Ba2InO3F in P4/nmm, under biaxial strain of +2% in the (001) plane, other dimensions fixed | PBEsol (remark: without LO-TO splitting) | highest Γ-point phonon frequency 547 cm-1
C15 NbCr2 in Fd-3m, +2.4% strain applied along the [110] axis | PBEsol (remark: without LO-TO splitting) | highest Γ-point phonon frequency 411 cm-1
Ge4SeTe3 in Cmmm | LDA (remark: without LO-TO splitting) | highest Γ-point phonon frequency 183 cm-1
AgAlSe2O8 in C2/m | MACE-MPA-0 (machine-learned potential) (remark: without LO-TO splitting) | highest Γ-point phonon frequency 860 cm-1
Sn4ZnPbS2Te4 in Cm | PET-OMat-S (machine-learned potential) (remark: without LO-TO splitting) | highest Γ-point phonon frequency 281 cm-1
AgLaRu2Ge2 in P4mm | PET-OMat-S (machine-learned potential) (remark: without LO-TO splitting) | highest Γ-point phonon frequency 268 cm-1
CdAlGaSe2Te2 in C2 | MACE-MPA-0 (machine-learned potential) (remark: without LO-TO splitting) | highest Γ-point phonon frequency 311 cm-1
LiCa4Al3N6 in Im-3m | PBEsol (remark: without LO-TO splitting) | highest Γ-point phonon frequency 1102 cm-1
Pb3ZnS3Te in Pm | r2SCAN (remark: without LO-TO splitting) | highest Γ-point phonon frequency 270 cm-1
CaPtAu2 in P4/mmm | optPBE-vdW (remark: without LO-TO splitting) | highest Γ-point phonon frequency 231 cm-1
rocksalt niobium monocarbide in Fm-3m, +1.5% strain applied along the [111] axis | BEEF-vdW (remark: without LO-TO splitting) | highest Γ-point phonon frequency 505 cm-1; vs lab value: unstrained NbC (Fm-3m): zone-centre TO phonon = 17 THz (zone-centre optical mode, TO and LO not distinguished)
Mg2HgN2 in C2/m | r2SCAN (remark: without LO-TO splitting) | highest Γ-point phonon frequency 680 cm-1
ScCuSe2 in Pnma | PBEsol (remark: without LO-TO splitting) | highest Γ-point phonon frequency 287 cm-1
MgSc2GeO6 in R-3 | r2SCAN (remark: without LO-TO splitting) | highest Γ-point phonon frequency 710 cm-1
MgYPd2 in Fm-3m | PET-OMAD-S (machine-learned potential) (remark: without LO-TO splitting) | highest Γ-point phonon frequency 236 cm-1
L12 TiCo3 in Pm-3m, -3.6% biaxial strain in the (111) plane, other dimensions held | MEAM (force field) (remark: without LO-TO splitting) | highest Γ-point phonon frequency 324 cm-1